DFT results

At the r²SCAN level, a scandium atom occupying a calcium lattice site in Ca₂Pt₃CuGa₄ (#115) (1 in 8) shows a D(E) averaged from about 0.4 eV below to about 0.4 eV above EF of 0.467 states/eV per atom.
At the MGGAC level, a neutral strontium vacancy (site 2 of 2) in Sr₈AsP₅ (#82) (28-atom cell) shows a D(E) averaged from about 0.4 eV below to about 0.4 eV above EF of 0.906 states/eV per atom.
At the rVV10 level, a selenium atom occupying a sulfur lattice site (3-fold site) in Bi₃S₄ (#166) (1 in 16) shows a D(E) averaged from about 0.4 eV below to about 0.4 eV above EF of 0.358 states/eV per atom.
At the GGA-PBEsol level, a hafnium atom occupying a titanium lattice site in TiIrSi (#62) (25% Hf) shows a D(E) averaged from about 0.4 eV below to about 0.4 eV above EF of 0.607 states/eV per atom.
According to r2SCAN+D3(BJ), a neutral barium vacancy in Ba₄SrCa₃ (#123) (32-atom cell) has a D(E) averaged from about 0.4 eV below to about 0.4 eV above EF of 1.540 states/eV per atom.
At the GGA-PBEsol level, Sr₂Au₃AgAl₄ (#21) shows a D(E) averaged from about 0.4 eV below to about 0.4 eV above EF of 0.474 states/eV per atom.
At the HSE level, a zirconium atom occupying a tantalum lattice site (next to 3 Mo and 11 Ta) in Ta₆Mo (#166) (1 in 24) shows a D(E) averaged from about 0.4 eV below to about 0.4 eV above EF of 0.930 states/eV per atom.
According to HSE, a phosphorus atom occupying a selenium lattice site (site 2 of 2) in Sc₄Se₃S (#65) (1 in 12) has a D(E) averaged from about 0.4 eV below to about 0.4 eV above EF of 0.386 states/eV per atom.
According to optB88-vdW, a phosphorus atom occupying a sulfur lattice site (site 3 of 4) in TaNb₂WS₈ (#187) (1 in 32) (remark: doubtful: the cells may differ in a second way, such as a distortion that only some of them made, so their differences needn't come from the stated change) has a D(E) averaged from about 0.4 eV below to about 0.4 eV above EF of 0.517 states/eV per atom.
According to GGA-PBEsol, BaSr₃Pd₂Au (#160) has a D(E) averaged from about 0.4 eV below to about 0.4 eV above EF of 0.597 states/eV per atom and an E_mix (ref. Sr₄Pd₂Au and Ba₄Pd₂Au, both R3̄m) of 7.601 meV atom⁻¹.
At the HSE level, a neutral S interstitial in Y3AsS2 (Immm) (30-atom cell) shows a D(E) averaged from about 0.4 eV below to about 0.4 eV above EF of 0.275 states/eV per atom.
At the rVV10 level, a sulfur atom occupying a chlorine lattice site (site 1 of 3) in Ru₂Cl₅Br (#38) (1 in 20) shows a D(E) averaged from about 0.4 eV below to about 0.4 eV above EF of 0.748 states/eV per atom.
According to HSE, Si₃C (#187) has a D(E) averaged from about 0.4 eV below to about 0.4 eV above EF of 0.110 states/eV per atom.
At the GGA-PBEsol level, a bromine atom occupying a tellurium lattice site (site 1 of 2) in Y₆PtTe₃S₂ (#12) (1 in 12) shows a D(E) averaged from about 0.4 eV below to about 0.4 eV above EF of 0.489 states/eV per atom.
According to HSE, Ti4MoWSe2Te10 (Cm) has a D(E) averaged from about 0.4 eV below to about 0.4 eV above EF of 0.495 states/eV per atom.
According to revTPSS, an indium atom occupying an aluminum lattice site in NiAs-type aluminium phosphide (1 in 18) has a D(E) averaged from about 0.4 eV below to about 0.4 eV above EF of 0.190 states/eV per atom.
According to r²SCAN, TiSiGe (#43) has a D(E) averaged from about 0.4 eV below to about 0.4 eV above EF of 0.349 states/eV per atom.
According to MS0, a neutral Y-on-Zr antisite in YZr2Cu9 (R-3m) (36-atom cell) has a D(E) averaged from about 0.4 eV below to about 0.4 eV above EF of 0.664 states/eV per atom.
At the mBEEF level, ZrHg (#123) shows a D(E) averaged from about 0.4 eV below to about 0.4 eV above EF of 0.902 states/eV per atom.
According to r2SCAN+rVV10+SOC, a neutral ruthenium vacancy in Zr₂RuGe₂ (#127) (30-atom cell) has a D(E) averaged from about 0.4 eV below to about 0.4 eV above EF of 0.380 states/eV per atom.
According to r²SCAN, Mg₃YZn₃ (#176) has a D(E) averaged from about 0.4 eV below to about 0.4 eV above EF of 0.352 states/eV per atom.
According to HSE, a neutral platinum vacancy in Pt₂Pd₇ (#162) (27-atom cell) has a D(E) averaged from about 0.4 eV below to about 0.4 eV above EF of 1.175 states/eV per atom.
At the r2SCAN+SOC level, a cadmium atom occupying an aluminum lattice site in Nb₂Mo₂AlC₃ (#194) (16.7% Cd) shows a D(E) averaged from about 0.4 eV below to about 0.4 eV above EF of 0.416 states/eV per atom.
According to GFN1-xTB (tight binding), GeSi4C4Sn (Cm) has a D(E) averaged from about 0.4 eV below to about 0.4 eV above EF of 0.149 states/eV per atom.
At the GGA-PBEsol level, α-tin (#227) shows a D(E) averaged from about 0.4 eV below to about 0.4 eV above EF of 0.097 states/eV per atom.
At the r²SCAN level, Sc10As3Se3 (P-62m) shows a D(E) averaged from about 0.4 eV below to about 0.4 eV above EF of 0.671 states/eV per atom.
According to GGA-PBEsol, a scandium atom occupying an yttrium lattice site (next to 1 Sn, 6 Y and 7 Zn) in Y₆Zn₅Sn (#71) (16.7% Sc) has a D(E) averaged from about 0.4 eV below to about 0.4 eV above EF of 0.755 states/eV per atom.
At the GGA-PBEsol level, a nickel atom occupying a tin lattice site in hexagonal Ti₃Sn (1 in 6) shows a D(E) averaged from about 0.4 eV below to about 0.4 eV above EF of 1.245 states/eV per atom.
According to mBEEF, a germanium atom occupying an aluminum lattice site (next to 8 Al and 4 V) in TaVAl₆ (#123) (8.33% Ge) has a D(E) averaged from about 0.4 eV below to about 0.4 eV above EF of 0.309 states/eV per atom.
At the GGA-PBEsol level, a neutral magnesium vacancy in MgRh₄Zn₂In (#123) (32-atom cell) (remark: doubtful) shows a D(E) averaged from about 0.4 eV below to about 0.4 eV above EF of 0.718 states/eV per atom.
At the GGA-PBEsol level, Ni8Ge (I4/mmm) shows a D(E) averaged from about 0.4 eV below to about 0.4 eV above EF of 1.435 states/eV per atom, a DOS spin polarization near EF of -30.92 % and a maximum local spin moment of 0.348 μ_B.
According to r²SCAN, WN (Cmcm) has a D(E) averaged from about 0.4 eV below to about 0.4 eV above EF of 0.300 states/eV per atom.